We ran LDA on Co on the Al site at the Σ3 (112)[11̄0] symmetric tilt GB in L1_2 Al₃Sc (0.61 solute atoms per nm²) (remark: the functionals differ on the solute's moment) and found that its magnetic moment of the Co impurity is 0.00 μ_B.